crystal; system; method; result
gaseous Te(vinyl); name: vinyltellurium; ωB97M-V without VV10//ωB97X-D3(BJ); dipole moment 1.39 D
gaseous Hf(C5Me5)(CH6B)3 (CH6B has SMILES [BH3-]C); from the crystal with space group P43, 4 formula units per primitive cell, hypothetical packing copied from the Zr analogue; rev-vdW-DF2; "dipole moment 4.08 D; mean Hf-C bond length 2.514 Å; mean Hf-B bond length 2.339 Å"
Cl–Lu pair (neutral atoms, isolated); positive sign corresponds to δ+ on Lu, lowest electronic state obtained; scalar-relativistic r2SCAN; "dipole moment (0.7 Å apart) 1.90 D; dipole moment (0.8 Å apart) 1.95 D; dipole moment (0.9 Å apart) 0.55 D; dipole moment (1 Å apart) 0.19 D; dipole moment (1.1 Å apart) -1.18 D; dipole moment (1.2 Å apart) -1.00 D"
gaseous Ti(N(CH3)2)2(SiH3)Cl; -; ωB97X-D3(BJ); dipole moment 4.27 D